Simulation summary

When a Tc-on-Ga substitution in alpha-GaN (charge +2, spin 1, about C3v symmetry, nucleus: Ga with 4 N at 1.92 to 2.04 Å, 3.21 Å from the atom with the most spin, mean of 3 alike) is calculated with r²SCAN on HSE06 geometries, the C_Q(⁶⁹Ga) is 30.7 MHz and the integrated spin magnetization in the atom's Voronoi volume is 0.013 electrons.